Calculated properties

We ran MS2 on Bi2O2Se (I4/mmm, tetragonal) and found that its wavenumber of the lowest-lying optical phonon at the Brillouin zone centre (negative if imaginary) is 55.08 1/cm.

We ran DFT (LDA) on ordered Hf0.5Ti0.5N (P-6m2, hexagonal) and found that its theoretical bandgap is 0.0 eV.

When LaTiNS2 (I212121) is calculated with DFT-PBE, the atomic volume is 18 Å³/atom.

When ReO3-type WO3 is calculated with PET-MAD-S 1.6 (machine-learned potential), the ΔE (vs. Pbcm phase) is 40.21 meV/atom.